OH-terminated α-cristobalite SiO₂(101) (4.9 single Si-OH per nm²) after uptake of 1.2 HF per nm², cell area 1.63 nm²
functional: r2SCAN+rVV10
number of back bonds broken in the simulation cell: 0.0

amorphous oxide of In and Ga in the atomic ratio 1:1, O atom (neighbours In at 2.10 Å (which has 5 O), In at 2.22 Å (6 O), In at 2.30 Å (5 O), In at 2.35 Å (6 O); 2.99 Å from the defect) at an O vacancy holding one H (charge +1; as H on metal; the missing O was bonded to 2 In and 1 Ga; nearest metals In at 1.8 Å, In at 2.0 Å, Ga at 2.8 Å, In at 3.6 Å and Ga at 3.7 Å)
functional: LAK on r2SCAN geometries
remark: such values missed their lab check; a learned potential made the glass; includes a lasting rearrangement of the glass
oxygen-17 quadrupolar coupling C_Q: 1.61 MHz
asymmetry parameter of the nuclear quadrupole interaction: 0.76

NiSi (nickel monosilicide) (space group Pnma), (111) surface, outer planes as cut: Ni/Si/Ni/Si at depths of 0.0/0.7/1.0/1.1 Å, axes: 5.2 × 3.4 × 5.6 Å
functional: optB88-vdW//rev-vdW-DF2
remark: not checked against measurements
surface energy per unit area: 1.73 J/m2

a-InGaZnO₄, O atom (bonded to 1 In, 1 Ga and 2 Zn; 3.96 Å from the defect) at an O vacancy holding one H (charge +1; as H on metal; the missing O was bonded to 1 In, 1 Ga and 2 Zn; nearest metals Zn at 2.1 Å, Ga at 2.1 Å, In at 2.1 Å, Zn at 2.3 Å and Zn at 3.3 Å)
functional: HSE06 on r2SCAN geometries
remark: such values missed their lab check; a learned potential made the glass
oxygen-17 quadrupolar coupling C_Q: -2.57 MHz

YPtSi (space group Pnma), r2SCAN-relaxed structure, b < a < c
functional: PBEsol + Boltzmann transport with a constant relaxation time
remark: the same calculation in r2SCAN missed its lab check on Hall coefficients for a constant mean free path; a component's sign depends on the scattering that is assumed; so anisotropic that a polycrystal's value can lie far from the mean
295 K ordinary Hall coeff. (low field, B along a, − for electrons, + for holes): 6.75 ×10⁻¹⁰ m³/C
ordinary Hall coefficient for B ∥ b and ωcτ ≪ 1 at 295 K (RH < 0 for electrons): 0.693 ×10⁻¹⁰ m³/C
low-field ordinary Hall coeff. (295 K, B ∥ c, n-type negative): 3.99 ×10⁻¹⁰ m³/C
directional mean of the ordinary Hall coefficient for ωcτ ≪ 1 at 295 K (RH < 0 for electrons): 3.81 ×10⁻¹⁰ m³/C

amorphous oxide of In and Zn in the atomic ratio 1:1, O atom (bonded to 2 In and 2 Zn; 2.56 Å from the defect) at an O vacancy holding two H (charge +2; as one H on metal and a hydroxyl; the missing O was bonded to 4 In; nearest metals In at 1.9 Å, In at 2.2 Å, In at 2.3 Å, In at 2.3 Å and Zn at 3.5 Å)
functional: r2SCAN
remark: such values missed their lab check; a learned potential made the glass
oxygen-17 quadrupolar coupling C_Q: -2.10 MHz
asymmetry parameter of the nuclear quadrupole interaction: 0.45

gas-phase dissociative ionization e⁻ + 4-NCC6H4NH2 → C7H4N⁺ (SMILES N#Cc1cc[c]cc1) + NH2 + 2 e⁻, parent molecule: 4-aminobenzonitrile
functional: PBE0-D3(BJ)//ωB97X-D3(BJ)
Eth (thermochemical, 0 K): 13.43 eV

antipolar Pbca phase of Hf₀.₅Zr₀.₅O₂ with 12.5% of the cations replaced by Al, another 6.25% by Ti and 3.12% of the O atoms removed for charge compensation, stress-free, Hf₁₃Zr₁₃Al₄Ti₂O₆₂ SQS supercell, one configuration
functional: r2SCAN
remark: not checked against measurements; a more distorted form of the stress-free polar phase is lower
energy difference from the polar Pca2_1 phase, E − E(Pca2_1): 21.3 meV per formula unit

monoclinic ZrO2 (space group P21/c), interstitial F next to interstitial H, charge 0
functional: r2SCAN
remark: such values missed their lab check, which had only other elements
initial-state ΔBE(Zr 3d) vs. defect-free crystal (single atom at r = 1.9 Å from defect center): 0.20 eV
initial-state ΔBE(Zr 3d) vs. defect-free crystal (single atom at r = 2.1 Å from defect center): 0.33 eV
initial-state ΔBE(Zr 3d) vs. defect-free crystal (single atom at r = 2.5 Å from defect center): 0.20 eV
initial-state ΔBE(Zr 3d) vs. defect-free crystal (single atom at r = 3.7 Å from defect center): 0.29 eV
initial-state ΔBE(Zr 3d) vs. defect-free crystal (single atom at r = 4.0 Å from defect center): -0.01 eV

Ru (ruthenium) (space group P6₃/mmc), extrinsic (extra-plane) stacking fault on (0001)
functional: r2SCAN
remark: not checked against measurements
fault energy per unit area: 1028 mJ/m²
unrelaxed fault energy: 1139 mJ/m²

electron-induced dipolar dissociation of gaseous PF₅ into F⁻ and PF₄⁺
functional: PBE0-D3(BJ)//ωB97X-D3(BJ)
remark: not checked against measurements
Eth (thermochemical, 0 K): 9.84 eV

K + In system (two neutral atoms in free space), lowest state found, head-on (180° c.m. scattering), c.m. energies
functional: scalar-relativistic r2SCAN
remark: not checked against measurements
minimum internuclear distance at a collision energy of 1000 eV: 0.595 angstrom
minimum internuclear distance at a collision energy of 3000 eV: 0.4028 angstrom

amorphous oxide of Ga and Zn in the atomic ratio 5:1, H atom (neighbours Ga at 1.71 Å (which has 4 O), Ga at 1.84 Å (3 O); nearest O at 2.47 and 2.60 Å) at an O vacancy holding one H (charge 0; as H on metal; the missing O was bonded to 3 Ga; nearest metals Ga at 1.7 Å, Ga at 1.9 Å, Ga at 2.1 Å, Ga at 3.4 Å and Ga at 3.5 Å)
functional: HSE06 on r2SCAN geometries
remark: not checked against measurements; a learned potential made the glass; it may ionize in a larger cell; this form is never the stable one in HSE06
A_iso(¹H): 147 MHz
smallest-magnitude eigenvalue of the ¹H hyperfine matrix: 135 MHz
middle eigenvalue of the ¹H hyperfine matrix (ordered by magnitude): 137 MHz
¹H HFCC (largest-magnitude principal component): 171 MHz

SiO2 on the polar faces of 4H-SiC, Si atom (bonded to 1 H at 1.70 Å and 3 C at 1.80 to 1.83 Å; bonded to the added H; 6.1 Å into the 4H-SiC from the interface at the Si face (0001) of 4H-SiC) at interstitial H (charge +1; 4.5 Å into the 4H-SiC from the interface at the Si face (0001) of 4H-SiC) in a stack
functional: HSE06
remark: one small model of the interface
IAO-derived net atomic charge q(Si) in the ground state: 1.13 e

SiH₃ on p(2×2)-O/Ir(111), 0.25 ML O in fcc hollows, molecular adsorption, coverage 0.98 nm⁻²
functional: rev-vdW-DF2
remark: not checked against measurements; at best metastable, as a reacted form is lower in r2SCAN+rVV10
binding energy to the surface (negative if bound): -2.75 eV

β-Si₃N₄(0001) with 6.0 × 10¹⁴ F/cm² and 6.0 × 10¹⁴ NH/cm², etch step (*N)2(*NH)SiF + HCl(g) → (*N)2SiClF···*NH2 (HCl adding across the Si-N back bond (to *NH)), in-plane cell area of 1.50 nm²
functional: rev-vdW-DF2//r2SCAN+rVV10
remark: r2SCAN+rVV10 missed its lab check on barriers
reaction barrier measured from the adsorbed initial state: 1.26 eV
energy of the transition state with respect to the infinitely separated reactants: 1.03 eV
reverse activation barrier: 0.27 eV
overall activation energy (maximum energy increase from any state to any subsequent state): 1.26 eV